r²SCAN on r²SCAN+rVV10 geometries gives 2H-MoTe2 (P63/mmc) with N on 1.56% of the Te sites (4.1×10²⁰ cm⁻³) (bulk layered crystal, periodic array of neutral dopants, at the undoped r2SCAN+rVV10 lattice, no spin-orbit coupling) (remark: not checked against measurements; its carriers are neither clearly free nor bound) a shift of the conduction band edge on doping (aligned at the host's cores) of 0.052 eV, a spectral weight kept by the conduction band edge of 88 %, a share of the conduction band edge on N of 0.2 % and a spin splitting of the conduction band edge (minority minus majority) of 0.017 eV. r²SCAN on HSE06 geometries gives the Hf_{La}–V_{O} pair in hexagonal La2O3 (charge -2, spin 3/2, on the O site with 4 La at a mean 2.39 Å, about C3v symmetry, nucleus: La with 7 O at 2.39 to 2.79 Å, 3.87 Å from the atom with the most spin, mean of 3 alike) (remark: the ground state is unsure) a net spin on the atom (in its Voronoi cell) of 0.035 electrons. DD-PBE0 on HSE06 geometries gives the Ge_{Zr}–Nb_{Zr} pair in monoclinic ZrO2 (charge -2, spin 1/2, about C1 symmetry, nucleus: Nb with 7 O at 2.00 to 2.28 Å, part of the defect and with the most spin) a net spin on the atom (in its Voronoi cell) of 0.748 electrons. r²SCAN predicts that an O atom (bonded to 2 In, 1 Ga and 1 Zn; 3.34 Å from the defect) at an O vacancy (charge +2; the missing O was bonded to 2 In and 1 Ga; nearest metals Ga at 2.1 Å, In at 2.4 Å, In at 2.4 Å, In at 3.5 Å and Ga at 3.7 Å) in amorphous InGaZnO_x (In/Ga/Zn molar ratio 3/2/1) (remark: such values missed their lab check; a learned potential made the glass) has a quadrupole coupling C_Q of ¹⁷O of 3.44 MHz and a field-gradient asymmetry η of 0.59. r²SCAN predicts that the P_{Se}–Re_{W} pair in 2H-WSe2 [P63/mmc] (2H structure, lattice parameters fixed at measured values, net charge 0) (remark: such values missed their lab check, which had only other elements) has an initial-state W 4f binding-energy shift from the perfect crystal (mean over 2 atoms 2.6 Å from the defect's centre) of -0.17 eV, an initial-state Se 3d binding-energy shift from the perfect crystal (mean over 3 atoms 2.6 Å from the defect's centre) of 0.20 eV, an initial-state Se 3d binding-energy shift from the perfect crystal (mean over 2 atoms 3.5 Å from the defect's centre, the lower in value of 2 sorts there) of -0.03 eV, an initial-state Se 3d binding-energy shift from the perfect crystal (mean over 2 atoms 3.5 Å from the defect's centre, the higher in value of 2 sorts there) of 0.20 eV, an initial-state W 4f binding-energy shift from the perfect crystal (mean over 2 atoms 3.5 Å from the defect's centre) of 0.10 eV and an initial-state Se 3d binding-energy shift from the perfect crystal (mean over 2 atoms 4.2 Å from the defect's centre) of -0.06 eV. GGA-PBEsol gives an individual W adatom on Ti(0001) at +1.5% (tensile) in-plane biaxial strain (remark: the same calculation in r2SCAN+rVV10 missed its lab check on metal adatoms; functionals disagree on its spin) an adsorption energy from the free atom (negative if bound) of -6.768 eV. r²SCAN+rVV10//rev-vdW-DF2 predicts that AlH3(N(CH3)3) on the F-covered Mo(110) surface (10.7 F nm⁻²) (1.12 nm² surface supercell) (remark: the same calculation in rev-vdW-DF2 missed its lab check on clean surfaces; the layer rearranges into a higher form than its reference, and a lower one may exist; an adsorbed state may be short-lived; it may split as it lands; the layer has a lower arrangement that the search missed) has a change in adsorption energy from the clean surface (positive if weaker) of 0.24 eV. RPBE gives a single Ni adatom on two layers of pseudomorphic Ni on Ru(0001) (remark: not checked against measurements; it's partly embedded in the top layer; the added element's arrangement is assumed) a hopping diffusion barrier in the easiest direction of 0.354 eV and a barrier for exchange with a surface atom of 0.139 eV. r²SCAN ΔSCF predicts that an O atom (neighbours Zn at 2.05 Å (which has 4 O), Zn at 2.08 Å (4 O), In at 2.10 Å (5 O), In at 2.16 Å (4 O); 2.46 Å from the defect) at an O vacancy (charge +2; the missing O was bonded to 3 In and 1 Zn; nearest metals In at 2.5 Å, In at 2.6 Å, Zn at 2.7 Å, In at 2.9 Å and In at 3.4 Å) in amorphous InGaZnO_x (In/Ga/Zn molar ratio 3/1/1) (remark: not checked against measurements; a learned potential made the glass; without the cell's charged background, about 0.2 eV higher per unit of positive charge) has a core-level O 1s binding-energy shift (relative to its element's mean in the defect-free film) of 0.77 eV. PBEsol on r²SCAN geometries predicts that amorphous Si2N2O with one added Pt atom (average of the lowest-energy sites of the cells) (remark: not checked against measurements; a learned potential made the glass; the guest binds to a flaw of the glass in some cells; charge or spin leaves the guest in some cells; inside a band) has a transition level above valence band (+3/+2) of -1.61 eV. DD-PBE0 + transition-state theory with r²SCAN prefactors predicts that V_O in a-In-Ga-Zn-O (In:Ga:Zn = 1:3:6) (154-atom supercell, sample 8) (remark: a learned potential made the glass; not checked against measurements) has a log10 of the diffusivity's Arrhenius prefactor in cm²/s (charge +2, 100 to 400 °C) of -1.1. PBE0-D3(BJ)/SMD//B3LYP-D4 with 12 explicit outer waters gives the complexation equilibrium [VO(H2O)5]²⁺ + C4H4O6²⁻ ⇌ [VO(C4H4O6)(H2O)3] + 2 H2O in water (ligand, in any protonation state: L-tartrate) (remark: the same calculation in ωB97M-V/SMD missed its lab check; the method's mean absolute error on like measurements is 3.3 log units; a structure keeps a stray imaginary mode) a log10 of the binding constant at 25 °C of 10.6. r²SCAN+rVV10 on rev-vdW-DF2 geometries gives an ordered monolayer of the carboxylic acid C12H25NO2 (R-COOH → RCOO* + ½ H2, R = 11-aminoundecyl) on unmodified NiAl (110) surface (surface density 4.33 molecules per nm², 1 in each cell) (remark: this kind of calculation missed its lab check; such changes were mostly too negative) a change in work function on coating of -2.76 eV. r²SCAN+rVV10//rev-vdW-DF2 gives SiHCl3 adsorbed at Ni/Si-terminated NiSi(111) with 1.9 nm⁻² of pre-adsorbed dmap (1.54 nm² cell, dmap: 1-dimethylamino-2-propoxide) (remark: the same calculation in rev-vdW-DF2 missed its lab check on clean surfaces; the layer has a lower arrangement that the search missed) an adsorption energy (negative if bound) of -0.42 eV. r²SCAN gives Pt_{i} in 4H-SiC (4H polytype, charge 0, atom: C with 4 Si at 1.78 to 2.12 Å and 1 Pt at 2.02 Å, 2.0 Å from the defect) a Bader charge of C (ground state) of -2.31 e and a change in the Bader charge of C (from the perfect crystal) of 0.42 e. DD-PBE0 on HSE06 geometries gives the Al_{Si}–Al_{Si} pair in sinoite (Si2N2O) (charge 0, spin 1, about C1 symmetry, nucleus: Si with 1 O at 1.61 Å and 3 N at 1.71 to 1.73 Å, 1.73 Å from the atom with the most spin) a net spin on the atom (in its Voronoi cell) of 0.004 electrons. CCSD(T)//ωB97X-D3(BJ) predicts that the gas-phase dissociative ionization e⁻ + Cr(CO)4 → Cr(CO)3 + CO⁺ + 2 e⁻ (remark: some of this molecule's thresholds have a large triples correction; a ground state's spin is unsure) has a thermochemical threshold energy at 0 K of 15.96 eV. HSE06 on r²SCAN geometries predicts that amorphous HfO2 with one added Sn atom (net charge 0, mean of per-cell minimum-energy sites) (remark: not checked against measurements; a learned potential made the glass; the glass settled further in some cells) has a solution energy (against a free Sn atom) of -0.32 eV. PBEsol on HSE06 geometries predicts that N on O's site next to Zn on In's site in bixbyite In2O3 [Ia-3] (charge +1, spin 1/2, on the In site with 6 O at a mean 2.19 Å, about C1 symmetry, nucleus: Zn with 5 O at 2.02 to 2.15 Å, part of the defect, 2.34 Å from the atom with the most spin) has a quadrupole coupling eQVzz/h of ⁶⁷Zn of 25.8 MHz and a net spin on the atom (in its Voronoi cell) of 0.025 electrons. harmonic transition-state theory on optB88-vdW//rev-vdW-DF2 gives the reaction Hf(HN(CH3)2)(N(CH3)2)2(NH2)(Cp)* → Hf(N(CH3)2)2(NH2)(Cp)* + HN(CH3)2* on Hf/N-terminated HfN(100) (remark: the same calculation in rev-vdW-DF2 missed its lab check on barriers; only an estimate, as no saddle converged) a log10 of the forward rate constant in s⁻¹ (200 °C) of 11.3, a log10 of the forward rate constant in s⁻¹ (300 °C) of 11.7, a log10 of the forward rate constant in s⁻¹ (400 °C) of 12.1 and a log10 of the backward rate constant in s⁻¹ (300 °C, per site at unit coverages) of 4.4. DFT-LDA gives a periodic (111) heterostructure of alternating BaTiO3 and CaTiO3 perovskite layers (period of 1 + 1 cation planes, relaxed to zero stress) (remark: not checked against measurements) an energy relative to 0.5 perovskite BaTiO3 + 0.5 perovskite CaTiO3 of 224.3 meV per formula unit. r²SCAN ΔSCF on r²SCAN+rVV10 geometries gives a surface Zn atom (bonded to H and 2 O; 0.3 Å above the adsorbate-free surface's top heavy atom) beside reacted Si2H6 (split into H4Si2 (on O and Zn) and 2 × H (on Zn)) on bare wurtzite ZnO(10-10) (coverage 0.75 per nm²) (remark: its lab check passed, but had no case like this; other products may be lower) a core-level Zn 2p3/2 binding-energy shift (relative to the substrate's own line) of 0.46 eV, an initial-state part of the Zn 2p3/2 shift (relative to the substrate's own line) of 0.54 eV and a final-state (screening) part of the Zn 2p3/2 shift (relative to the substrate's own line) of -0.08 eV. ωB97M-V//ωB97X-D3(BJ) predicts that gaseous La(OH)(OEt)2 (name: diethoxo(hydroxo)lanthanum) has a change in the cation's energy on relaxing from the neutral's geometry of -0.91 eV and a change in the anion's energy on relaxing from the neutral's geometry of -0.04 eV. DD-PBE0 on HSE06 geometries predicts that the B_{Ga}–H_{i} pair in ZB GaAs (charge 0, spin 1/2, about C3v symmetry, nucleus: As with 4 Ga at 2.44 to 2.46 Å, 3.74 Å from the atom with the most spin, mean of 3 alike) has a quadrupole coupling eQVzz/h of ⁷⁵As of -3.38 MHz and a net spin on the atom (in its Voronoi cell) of 0.029 electrons.